Simulation summary

| formula | symmetry | system | theory | remark | ionization potential (IP) [eV] |
|---|---|---|---|---|---|
| rubidium lithium cobalt chloride (Rb₂LiCoCl₆) | P-3m1, no. 164 | (11-20) facet, 10.3 Å film | PBEsol | - | 5.66 |
| magnesium lead iodide (MgPb₂I₆) | C2/m, no. 12 | ultrathin sheet, 1 layer | vdW-DF-C09 | - | 6.22 |
| PdRb₂N₂O₄Cl₂(100) surface | Cmce, no. 64 | 7.6 Å film | TASK | - | 5.08 |
| scheelite-type BiLiF₄(001) surface | - | 5.6 Å film | r2SCAN | - | 7.95 |
| HfSi₂C₃(100) surface | Imm2, no. 44 | 9.6 Å film | r2SCAN | - | 4.49 |
| KHgTlTe | F-43m | (110) surface, 5.7 Å film | PBEsol | doubtful: the cells may differ in a second way, such as a distortion that only some of them made, so their differences needn't come from the stated change | 3.73 |
| AuCa₂O₂Br(11-20) surface | R-3m, no. 166 | 9.4 Å film | HISS+SOC | - | 5.35 |
| hafnium titanium tin sulfide (Hf₂Ti₂SnS₁₀) | - | ultrathin sheet | WC | - | 6.35 |
| AgSbS₂(001) surface | P2/c, no. 13 | 10.8 Å film | HSE06 | - | 5.90 |
| sodium lithium oxide (NaLiO₂) | P6₃/mmc, no. 194 | (11-20) facet, 4.9 Å film | PBEsol | - | 3.50 |
| SnGeSeTe | R3m | (010) surface, 8.3 Å film | HSE06 | - | 4.89 |
| W2S3Se | Pc | sheet, 2 layers | vdW-DF3-opt2 | doubtful | 5.06 |